Calculated properties

tetragonal Ca5P3 [I4/mcm, No. 140]; r²SCAN+rVV10; hole mass (in the ab plane): 1.4 m_e; hole mass (along c): 0.64 m_e
triclinic AuBr4Mn [P-1, No. 2]; r²SCAN+U+rVV10; hole mass (along [11−1]): 1.0 m_e; hole mass (at 2° from [111]): 4.0 m_e; hole mass (at 2° from [1−10]): 6.8 m_e
tetragonal BaCoLa2S5 [I4/mcm, No. 140]; r²SCAN; hole mass (in the ab plane): 2.0 m_e; hole mass (along c): 2.0 m_e
orthorhombic Ca5F2N4Nb [Amm2, No. 38]; r²SCAN; hole mass (along c): 0.96 m_e; hole mass (along b): 2.1 m_e; hole mass (along a): 4.1 m_e